[r²SCAN] AsGa8NP4Sb2 [Cm]: volume = 21.2 Å^3/atom
[r²SCAN] BaIrGeO6 [P312], (11-20) surface, 10.2 Å film (remark: not the ground state): EA = 5.96 eV
[r²SCAN] Pd6SbY [P4/mmm], In_Sb, 1-in-4 replacement: DOS near EF (about ±0.4 eV) = 0.384 states/eV per atom
[HSE] Y5Ga2Sn [Fmmm], neutral Ga vacancy, 32-atom cell, from the pure elements (remark: doubtful: it includes the strain energy of another functional's geometry): formation energy E_f = 2.63 eV
[BEEF-vdW] AsLaNNi2 [Cmcm] (remark: doubtful: it includes the strain energy of another functional's geometry): formation enthalpy = -0.72 eV atom⁻¹
[HSE] AuCu4Sn3 [Pmm2], Zn_Au, 1-in-4 replacement: ΔE_sub = -0.07 eV
[HSE12s] CN4Ti5 [I4/mmm], (110) surface plane, film thickness 8.4 Å (remark: doubtful: it includes the strain energy of another functional's geometry): E_surf = 1.56 J/m^2
[MVS] Sr2ZnPBi [Cmc21], (110) surface, 8.5 Å film: EA = 1.53 eV
[GGA-PBEsol] GeNi7 [Fm-3m], Si_Ge, 1-in-4 replacement: DOS near EF (about ±0.4 eV) = 1.297 states/eV per atom, DOS spin polarization near EF = -34.94 %, maximum site-projected spin moment = 0.511 μ_B
[r²SCAN] Pt4Pd4Bi [I4/mmm], (100) surface, 16.9 Å film: E_surf = 1.72 J/m^2
[PET-OMat-S (machine-learned potential)] Ir2Si2U [I4/mmm], Sr_U, 1-in-6 replacement: ΔE_sub = 0.07 eV
[optB88-vdW] HfSnZr [Pnma], (100) surface plane, film thickness 11.7 Å: DOS near EF (about ±0.2 eV) = 1.113 states/eV per atom